aqueous [Ti(NH2O)(OH)3(H2O)] (roughly octahedral, singlet, ligand bound by 1 O on N and 1 amine N; ligand, in any protonation state: hydroxylamine) was studied in B3LYP-D4/C-PCM with no outer waters, where its bond length from Ti to the ligand's O on N equals 1.905 Å, its length of the bond between Ti and the amine N of the ligand equals 2.111 Å, its shortest Ti–OH bond length equals 1.836 Å, its maximum Ti–OH bond distance equals 1.860 Å and its Ti–OH₂ distance equals 2.581 Å.
A Si atom (in SiH; bonded to H, and to 3 Co of the surface) of reacted SiH2I2 (split into SiH (on Co), H (on Co) and 2 × I (on Co)) on pristine cobalt (0001) substrate (coverage 1.19 × 10¹⁴ cm⁻²) was studied in r2SCAN ΔSCF on r2SCAN+rVV10 geometries (remark: not checked against measurements; other products may be lower), where its binding-energy shift ΔE$_B$ of the Si 2p3/2 level from that of Si bound to 2 H and 2 I in gaseous SiH$_2$I$_2$ after addition of the adsorbate-free surface's work function φ equals -4.16 eV, its initial-state ΔBE of Si 2p3/2 (reference: Si bonded to 2 H and 2 I in SiH$_2$I$_2$ vapor, work function of the adsorbate-free surface added) equals -0.76 eV and its final-state (screening) part of the Si 2p3/2 shift (relative to Si bonded to 2 H and 2 I in gaseous SiH2I2, after adding the adsorbate-free surface's work function) equals -3.40 eV.
Within rev-vdW-DF2, the reaction chain-C6* → CCCC* + C2* on Al-terminated RuAl(100) (chain-C6: a chain of bare carbon atoms) (remark: not checked against measurements) is found to have an energy change of the surface reaction, each species adsorbed on its own of 0.23 eV.
the gas-phase reaction Al(CH2CHCH2)(N(CH3)2)2 → Al(N(CH3)2) + CH3N(CH3)CH2CHCH2 was studied in r2SCAN+rVV10//PBE0-D3(BJ) (remark: the same calculation in ωB97M-V missed its lab check on main-group barriers; the saddle lies below the separated products), where its ΔH‡_298 (single step) equals 154.7 kJ mol⁻¹.
the reaction AlClI* → AlCl* + I* on Al/Ni-terminated NiAl(110) was studied in harmonic transition-state theory on RPBE//rev-vdW-DF2, where its log10 of the forward rate constant in s⁻¹ at 200 °C equals 9.0, its log10 of the forward rate constant in s⁻¹ at 300 °C equals 9.7, its log10 of the forward rate constant in s⁻¹ at 400 °C equals 10.2 and its log10 of the site-normalized backward rate constant in s⁻¹ at unit coverages, 300 °C equals 9.1.
Within transition-state theory on rev-vdW-DF2//r2SCAN+rVV10, the reaction OH* + H2 → H* + H2O on amorphous MoO$_3$ with 4.1 OH/nm² (model of the native oxide on Mo) (surface cell area 1.46 nm², p = 10 Pa) (remark: r2SCAN+rVV10 missed its lab check on barriers; a higher saddle may lie on the way; a lower path may exist; one patch of a glass that a learned potential made) is found to have an activation energy for reaction out of the adsorbed state from the Arrhenius equation at 250 °C of 1.31 eV, a log10(k/s⁻¹) from the adsorbed state at 250 °C of -1.6, a base-10 logarithm of the reverse rate coefficient in s⁻¹ at 250 °C of 12.9 and a log10 of the reaction probability at 250 °C of -17.5.
An O atom (bonded to 2 Ga and 1 Zn; 3.87 Å from the defect) at an O vacancy holding one H (charge -1; as H on metal; the missing O was bonded to 2 In and 1 Zn; nearest metals In at 1.6 Å, In at 1.8 Å, Zn at 2.2 Å, Zn at 2.6 Å and In at 3.4 Å) in amorphous InGaZnO$_4$ with a low mass density of 5.24 g cm⁻³ was studied in HSE06 on r2SCAN geometries (remark: such values missed their lab check; a learned potential made the glass; metals trap two of the electrons, and in HSE06 such forms are almost never as stable as charge +1; the sign means little, as η is near 1), where its ¹⁷O NMR quadrupolar coupling parameter C_Q equals -4.07 MHz.
The (213) surface plane of Al$_3$Ti (titanium trialuminide) (space group No. 139) (outer planes as cut: Al/Ti/Al/Al at depths of 0.0/0.4/0.7/1.1 Å, axes: 3.8 × 3.8 × 8.6 Å) was studied in RPBE//rev-vdW-DF2 (remark: not checked against measurements), where its WF equals 4.04 eV.
the F-transfer step from adsorbed AlHF to the Mo(110) surface, AlHF* → AlH* + F* was studied in optB88-vdW//rev-vdW-DF2 (remark: the same calculation in rev-vdW-DF2 missed its lab check), where its activation energy from the adsorbed reactant equals 1.04 eV.
The O self-interstitial in bixbyite indium oxide (spin state with total moment 1 μB for defect charge -1 and 0 μB for defect charge -2) was studied in DD-r2SCAN (remark: one charge is never the lowest (negative U); such values missed their lab check), where its ΔE$_{rel}$ at q = -1, initial geometry q = -2 equals 1.20 eV, its Huang–Rhys factor in charge state -1, starting from the geometry of charge state -2 equals 40, its ħΩ (charge -1, -1/-2 configuration coordinate) equals 27 meV, its ΔE$_{rel}$ at q = -2, initial geometry q = -1 equals 1.56 eV, its Huang–Rhys factor in charge state -2, starting from the geometry of charge state -1 equals 46 and its ħΩ (charge -2, -1/-2 configuration coordinate) equals 31 meV.
Within LAK on r2SCAN geometries, an In atom (bonded to 6 O at 2.05 to 2.29 Å) in a-InGaO (In:Ga = 3:1) (quenched sample no. 2, free of defects) (remark: such values missed their lab check, which had only other elements; a learned potential made the glass) is found to have a C_Q (e²qQ/h) of ¹¹⁵In of -227 MHz.
Within r2SCAN+rVV10, tetragonal (P42/nmc) ZrO2 with Ge on 12.5% of the cation sites, with the dopants filling adjacent cation planes in turn, normal to the polar phase's a axis (stress-free, Zr28Ge4O64 cell) (remark: this method missed its lab check) is found to have a total energy relative to the ferroelectric orthorhombic phase (Pca21) of 9.0 meV per formula unit.
orthorhombic Pca2_1 HfO$_2$ with Y and Ce on 6.25% and 3.12% of the cation sites and compensating V_O on 1.56% of the O sites (all stresses relaxed to zero, one SQS model Hf$_{29}$Y$_2$CeO$_{63}$, homogeneous (not domain-wall) switching with polar and spacer layers swapped) was studied in HSE06 on r2SCAN+rVV10 geometries (remark: another path to the same state is lower), where its theoretical band gap (at the transition state) equals 3.73 eV.
Within optB86b-vdW on r2SCAN geometries, dissolved Cu in Ru (space group P63/mmc) (remark: the same calculation in r2SCAN missed its lab check on differences between solutes) is found to have an activation energy for vacancy-mediated diffusion at equilibrium, referenced to the most stable site of 4.76 eV.
monolayer ZrS$_2$ on monolayer GaSe (parallel, AbbA BcA stacking) (stacking sequence read from the bottom up, capital letters denote anions, lattice-matched by strain) was studied in rev-vdW-DF2 (remark: not checked against measurements; sensitive to the choice of valence shells), where its vdW gap d$_{vdW}$ (atomic plane to atomic plane) equals 3.072 Å.
Mo monovacancy in a-MoN (average over sites) was studied in RPBE on r2SCAN geometries (remark: not checked against measurements; a learned potential made the glass; sites were chosen for an easy hop of the host's atom), where its defect formation energy with the Mo chemical potential taken from bulk Mo equals 1.34 eV.
Within CCSD(T)//ωB97X-D3(BJ), the gas-phase dissociative electron attachment e⁻ + Hacac → CH3C(CH)OH + CH3CO⁻ (parent molecule: acetylacetone (enol)) (remark: not checked against measurements) is found to have a thermodynamic threshold (T = 0 K) of 4.25 eV.
Within r2SCAN, an O atom (bonded to 1 Ga and 2 Zn; 3.64 Å from the defect) at interstitial H (charge +1; as a hydroxyl; nearest metals Ga at 2.4 Å, In at 2.4 Å, In at 2.7 Å, Zn at 2.8 Å and Zn at 3.0 Å) in amorphous multicomponent oxide with In, Ga and Zn cations in a mole ratio of 2:1:2 (remark: not checked against measurements; a learned potential made the glass; without the cell's charged background, about 0.2 eV higher per unit of positive charge; with the core hole its sign may differ) is found to have a ΔE$_B$(O 1s, initial state) with respect to the pristine-film O average of -0.15 eV and a change in the atom's initial-state O 1s binding energy on introducing the defect of 0.24 eV.
the elementary step CH$_3$CCH$_2$* → CH$_2$CCH$_2$* + H* at the Ni/Si-terminated (111) surface of NiSi was studied in optB88-vdW//rev-vdW-DF2 (remark: the same calculation in rev-vdW-DF2 missed its lab check), where its activation energy from the adsorbed reactant equals 1.59 eV.
A Cl atom (in Cl2Si; bonded to Si; one of 2 alike) of reacted SiCl2 (inserted into a surface Si-Si bond) on (2×1)-reconstructed Si(100) surface with each dimer atom capped by one H (coverage 0.85 × 10¹⁴ cm⁻²) was studied in r2SCAN+rVV10 (remark: other products may be lower), where its bond length d(Cl-Si) equals 2.09 Å and its height above the topmost non-hydrogen atom of the adsorbate-free surface equals 2.4 Å.
a free-standing (111) film of 4 cation layers cut from polar orthorhombic (Pca21) HfO2 (polar axis c, 1×2 cell, with 1 × (O²⁻ added on the positive face and O²⁻ taken off on the negative face) per 90 Å² cell) was studied in r2SCAN+rVV10 (remark: not checked against measurements; the k-mesh can miss a band edge), where its ionisation energy of the positively polarised face equals 7.22 eV, its ionization potential of the negatively polarized surface equals 6.86 eV, its electron affinity E$_{vac}$ − E$_C$ on the side with positive bound polarization charge equals 2.88 eV, its electron affinity χ of the negatively poled surface equals 2.52 eV and its theoretical band gap (counting any surface states) equals 4.34 eV.
Within optB86b-vdW, a stack of 4 MoSe$_2$ monolayers arranged as AbA CaC AcA CaC (site order: bottom to top, uppercase = anion) (remark: not checked against measurements) is found to have a vacuum-aligned VBM (upper-side vacuum) of -5.205 eV and a conduction-band minimum (CBM) measured from the upper-surface vacuum level of -4.249 eV.
The band of the Si-N stretch of NH2 bonded to Si (mixed with the motion of the slab's own bonds; 3 modes per cell) at the reacting site before the step N-H* + Hf(OMe)4 → N-Hf(OMe)3* + MeOH on NH$_2$/NH-terminated β-Si$_3$N$_4$(0001) (6.0 NH$_2$ nm⁻², 6.0 NH nm⁻²) (slab model with a cell area of 1.5 nm²) was studied in rev-vdW-DF2, where its mean length of the bonds involved in the stretch equals 1.741 Å.
Within r2SCAN, an In atom (bonded to 5 O; to 4 O without the defect; 3.37 Å from the defect) at interstitial H (charge -1; as a hydroxyl; nearest metals In at 2.4 Å, Zn at 2.5 Å, In at 2.5 Å, In at 2.8 Å and In at 2.9 Å) in amorphous In-Ga-Zn oxide (In:Ga:Zn = 4:1:1) (remark: not checked against measurements; a learned potential made the glass; metals trap two of the electrons, and in HSE06 such forms are almost never as stable as charge +1; includes a lasting rearrangement of the glass; without the cell's charged background, about 0.2 eV higher per unit of positive charge; with the core hole its sign may differ) is found to have a ΔE$_B$(In 1s, initial state) with respect to the pristine-film In average of 0.18 eV and a change in the atom's initial-state In 1s binding energy on introducing the defect of -0.27 eV.
Within transition-state theory on r2SCAN+rVV10 (no better than guessing on published processes), the initial uptake of tricarbonyl(trimethylenemethane)ruthenium after the inhibitor trimethoxy(propyl)silane (100 Pa; a layer with a one-molecule gap in each cell wherever it stays) on clean Ru(0001) vs. amorphous HfO$_2$ with 6.7 OH/nm² (precursor supplied at 10 Pa) (remark: this method missed its lab check on sticking probabilities; first steps on ideal surfaces, not a film's selectivity; one patch of a glass that a learned potential made; this approach missed its lab check on selectivity; uptake on Ru(0001) may be too high) is found to have a decadic logarithm of the uptake rate ratio r(Ru(0001))/r(HfO$_2$) at 150 °C of 14.9.
Fe in place of Ti at the 180° domain wall on (100) in tetragonal BaTiO3 (with a and b clamped to SrTiO3, charge -1, defect at (0.5, 0.5, 0.5) of the non-polar parent's cell, one defect per 65 Å² of wall, wall moving held flat) was studied in PBEsol on r2SCAN+rVV10 geometries (remark: not checked against measurements), where its energy barrier for moving the defect-free domain wall over the same wall area equals 0.307 eV.
Sc$_3$Cu$_4$Ge$_4$ (space group No. 71) (r2SCAN-optimized geometry with lattice parameters a < b < c) was studied in LAK, where its ballistic conductance per unit area across the (111) plane equals 0.289 ×10¹⁵ S/m².
Within LAK + defect scattering theory, off-center C on Al's site in Ru2Al3 (space group I4/mmm) (the 4e Al site) (remark: not checked against measurements) is found to have an isotropic average of the dilute-limit defect resistivity per at.% of 23.0 μΩ cm per at.%.
wurtzite-type Al$_{0.67}$Sc$_{0.33}$N with yttrium substituted on 16.7% of the cation sites ((0001) epitaxial film, +1% biaxial strain, alloy modeled by one Al$_{24}$Sc$_{16}$Y$_8$N$_{48}$ SQS) was studied in r2SCAN+rVV10 (remark: the same calculation in HSE06 missed its lab check), where its theoretical band gap (counting any defect levels) equals 2.91 eV.
Within r2SCAN+rVV10, the etch step (*NH)2(*O)SiF + CH3F(g) → (*NH)(*O)SiF2 + *NH(CH3) (CH3F breaking the Si-N back bond; NH in place of two of the site's O neighbours) on hydroxylated low-cristobalite SiO$_2$(101) with 4.9 non-geminal silanols per nm² (in-plane supercell area: 1.63 nm2) (remark: not checked against measurements) is found to have an adsorption energy E$_{ads}$ prior to reaction, with negative values for exothermic adsorption of -0.48 eV, a reaction energy relative to the separated reactants of 0.08 eV and an energy of reaction at the most stable site found, referenced to the separated reactants of -0.56 eV.
Within HSE06, substitutional B on the Al site in YAG garnet (substitutional on Wyckoff letter d (multiplicity 24), surrounded by 4 oxygen atoms averaging 1.77 Å away) is found to have a d$_{NN}$(B–O) at q = +2 of 1.40 Å, a magnitude of the B displacement from its lattice site for defect charge +2 of 0.42 Å, a d$_{NN}$(B–O) at q = +1 of 1.48 Å and a magnitude of the B displacement from its lattice site for defect charge +1 of 0.19 Å.
the gas-phase reaction Sn(OEt)4 + H2S → Sn(OEt)3(SH) + EtOH was studied in ωB97M-V//PBE0-D3(BJ) (remark: not checked against measurements; the barrier from the reactants' complex may be much higher), where its Δ‡H (one step, 298 K, from separated reactants) equals 3.9 kJ mol⁻¹, its one-step free-energy barrier at T = 298 K and p = 1 bar, measured from the isolated reactants equals 54 kJ mol⁻¹, its one-step free-energy barrier at T = 500 K and p = 1 bar, measured from the isolated reactants equals 87 kJ mol⁻¹ and its one-step free-energy barrier at T = 700 K and p = 1 bar, measured from the isolated reactants equals 119 kJ mol⁻¹.